According to DFT-HSE06, Ni4RuCo3Si4 in Cc (remark: doubtful: it includes the strain energy of another functional's geometry) has an energy of formation of -0.3 eV/atom.
At the PET-OMat-S (machine-learned potential) level, V4Fe5Ge in P4/mmm shows an energy of formation of -0.1 eV/atom.
At the MS-PBEl level, In4Y6CdMg in P4/mmm (remark: doubtful: it includes the strain energy of another functional's geometry) shows an energy of formation of -0.5 eV/atom.
At the DFT (LDA) level, Rh6CrY in P4/mmm shows an energy of formation of -0.3 eV/atom.
At the PET-OMAD-S (machine-learned potential) level, Rb2SiAsP in Ima2 shows an energy of formation of -0.5 eV/atom.
At the DFT-PBEsol level, AlCu2Ti in Pm-3m shows an energy of formation of -0.2 eV/atom.
According to WC, MoW3O12 in I4mm has an energy of formation of -2.1 eV/atom.
At the AM05 level, YLiGa in C2/m (remark: doubtful: it includes the strain energy of another functional's geometry) shows an energy of formation of -0.4 eV/atom.
According to PET-OMat-S (machine-learned potential), Y2MgS3 in P-3m1 has an energy of formation of -1.8 eV/atom.
According to r2SCAN+D3(BJ)+SOC, ZnNaP in P-6m2 has an energy of formation of -0.5 eV/atom.
According to RPA@r2SCAN, TaNb7 in I4/mmm (remark: doubtful: it includes the strain energy of another functional's geometry) has an energy of formation of 0.0 eV/atom.
According to DFT-r2SCAN, Li2YLuS4 in I-4m2 has an energy of formation of -2.1 eV/atom.